Calculated properties

MgO2Zn (No. 65), neutral zinc-site vacancy (VZn), 32-atom cell; GGA-PBE; mean outward relaxation of the nearest neighbours around the defect: 0.251 Å; greatest distance moved by any host atom: 0.321 Å
PtRh (No. 166), neutral rhodium-site vacancy (VRh), 32-atom cell; r²SCAN; mean outward relaxation of the nearest neighbours around the defect: -0.027 Å; greatest distance moved by any host atom: 0.070 Å
InGa2AlO6 (R3), neutral In vacancy, 40-atom cell; r²SCAN; mean outward relaxation of the nearest neighbours around the defect: 0.100 Å; greatest distance moved by any host atom: 0.345 Å
B5NP4 (No. 8), neutral boron-site vacancy (VB) (site 1 of 5), 30-atom cell; GGA-PBEsol; mean outward relaxation of the nearest neighbours around the defect: -0.083 Å; greatest distance moved by any host atom: 0.144 Å
CN2Nb2Ta (No. 187), neutral niobium-site vacancy (VNb), under +1.5% of biaxial strain in the (0001) plane (on the ordered crystal's own axes), 24-atom cell; GGA-PBEsol; mean outward relaxation of the nearest neighbours around the defect: 0.126 Å; greatest distance moved by any host atom: 0.149 Å
beta-trisilicon tetranitride, neutral nitrogen-site vacancy (VN) (site 2 of 2), 28-atom cell; GGA-PBE; mean outward relaxation of the nearest neighbours around the defect: -0.096 Å; greatest distance moved by any host atom: 0.188 Å
GeSi7 (No. 215), neutral germanium-site vacancy (VGe), 32-atom cell; GGA-PBE; mean outward relaxation of the nearest neighbours around the defect: -0.131 Å; greatest distance moved by any host atom: 0.131 Å
CIn2O (No. 160), neutral carbon-site vacancy (VC), 28-atom cell; GGA-PBE; mean outward relaxation of the nearest neighbours around the defect: 0.017 Å; greatest distance moved by any host atom: 0.217 Å
CuSi2Zr (No. 129), neutral silicon-site vacancy (VSi) (4-fold site), under -1% of biaxial strain in the (001) plane (on the ordered crystal's own axes), 32-atom cell; GGA-PBE; mean outward relaxation of the nearest neighbours around the defect: -0.077 Å; greatest distance moved by any host atom: 0.077 Å
HfZrCN (R3m), neutral N vacancy, 28-atom cell; GGA-PBEsol; mean outward relaxation of the nearest neighbours around the defect: 0.064 Å; greatest distance moved by any host atom: 0.069 Å
NbP2Ta (No. 44), neutral tantalum-site vacancy (VTa), 36-atom cell; GGA-PBEsol; mean outward relaxation of the nearest neighbours around the defect: -0.049 Å; greatest distance moved by any host atom: 0.082 Å
Ge2LiN3 (No. 36), neutral nitrogen-site vacancy (VN) (3-fold site), 36-atom cell; r²SCAN; mean outward relaxation of the nearest neighbours around the defect: -0.104 Å; greatest distance moved by any host atom: 0.235 Å
silicon(IV) oxide (SiO2) (No. 140), neutral oxygen-site vacancy (VO), 24-atom cell; rev-vdW-DF2; mean outward relaxation of the nearest neighbours around the defect: -0.049 Å; greatest distance moved by any host atom: 0.085 Å
Ta2W (P4/mmm), neutral W-on-Ta antisite (next to 8 Ta), 24-atom cell; r²SCAN; mean outward relaxation of the nearest neighbours around the defect: -0.030 Å; greatest distance moved by any host atom: 0.032 Å
β-gallium monosulfide (No. 194), neutral gallium on the sulfur site (GaS), 32-atom cell; PBE+D3(BJ); mean outward relaxation of the nearest neighbours around the defect: 0.038 Å; greatest distance moved by any host atom: 0.097 Å
HgZnSSe (R3m), neutral Hg vacancy, 28-atom cell; GGA-PBEsol; mean outward relaxation of the nearest neighbours around the defect: -0.227 Å; greatest distance moved by any host atom: 0.262 Å
ZnAg3 (Cmmm), neutral Zn-on-Ag antisite (next to 10 Ag and 2 Zn), 32-atom cell; GGA-PBE; mean outward relaxation of the nearest neighbours around the defect: -0.022 Å; greatest distance moved by any host atom: 0.038 Å
C2VZr (No. 123), neutral carbon-site vacancy (v(C)) (next to 4 V and 2 Zr), under +1.5% of biaxial strain in the (001) plane, 32-atom cell; GGA-PBEsol; mean outward relaxation of the nearest neighbours around the defect: 0.175 Å; greatest distance moved by any host atom: 0.268 Å
N4Nb3Ta (No. 25), neutral niobium-site vacancy (VNb) (site 2 of 3), 32-atom cell; GGA-PBEsol; mean outward relaxation of the nearest neighbours around the defect: 0.069 Å; greatest distance moved by any host atom: 0.094 Å
S4SeSn4Te3 (No. 160), neutral tin on the tellurium site (SnTe), 24-atom cell; GGA-PBEsol; mean outward relaxation of the nearest neighbours around the defect: 0.005 Å; greatest distance moved by any host atom: 0.213 Å
Pb4S2SeTe (No. 10), neutral tellurium on the selenium site (TeSe), 32-atom cell; GGA-PBE; mean outward relaxation of the nearest neighbours around the defect: 0.090 Å; greatest distance moved by any host atom: 0.092 Å
ilmenite-type LiTaO3 (R-3), neutral Li vacancy, 40-atom cell; GGA-PBE; mean outward relaxation of the nearest neighbours around the defect: 0.090 Å; greatest distance moved by any host atom: 0.199 Å
layered Li2MnO3 (No. 12), neutral lithium-site vacancy (VLi) (site 2 of 3), 36-atom cell; GGA-PBEsol; mean outward relaxation of the nearest neighbours around the defect: 0.043 Å; greatest distance moved by any host atom: 0.119 Å
rutile chromium(IV) oxide, neutral oxygen-site vacancy (VO), 24-atom cell; r²SCAN; mean outward relaxation of the nearest neighbours around the defect: 0.201 Å; greatest distance moved by any host atom: 0.297 Å
InN5Sc4 (No. 12), neutral nitrogen-site vacancy (VN) (next to 2 In and 4 Sc), 30-atom cell; GGA-PBE; mean outward relaxation of the nearest neighbours around the defect: 0.049 Å; greatest distance moved by any host atom: 0.139 Å
YGaAl6N8 (Pm), neutral Ga-on-Al antisite (site 1 of 6), 32-atom cell; GGA-PBEsol; mean outward relaxation of the nearest neighbours around the defect: 0.045 Å; greatest distance moved by any host atom: 0.064 Å
Fe5CoPd2Ni2 (P2/m), neutral Ni-on-Pd antisite, 30-atom cell; GGA-PBE; mean outward relaxation of the nearest neighbours around the defect: -0.047 Å; greatest distance moved by any host atom: 0.060 Å
MoS4Zr (No. 187), neutral molybdenum on the sulfur site (MoS) (next to 3 Mo), 24-atom cell; rev-vdW-DF2; mean outward relaxation of the nearest neighbours around the defect: -0.164 Å; greatest distance moved by any host atom: 0.362 Å
Mo2SSe3 (No. 156), neutral molybdenum-site vacancy (VMo) (next to 3 S and 3 Se), 24-atom cell; PBE+D3(BJ); mean outward relaxation of the nearest neighbours around the defect: -0.030 Å; greatest distance moved by any host atom: 0.112 Å
GeN8Sn5 (No. 216), neutral nitrogen-site vacancy (VN) (next to 4 Sn), 28-atom cell; GGA-PBEsol; mean outward relaxation of the nearest neighbours around the defect: -0.017 Å; greatest distance moved by any host atom: 0.195 Å
As2Ga6InSb5 (No. 160), neutral arsenic on the antimony site (AsSb) (site 2 of 5), 42-atom cell; r²SCAN; mean outward relaxation of the nearest neighbours around the defect: -0.137 Å; greatest distance moved by any host atom: 0.148 Å
Cd5MgS3Te3 (No. 6), neutral sulfur-site vacancy (VS) (next to 4 Cd), 24-atom cell; GGA-PBE; mean outward relaxation of the nearest neighbours around the defect: -0.110 Å; greatest distance moved by any host atom: 0.758 Å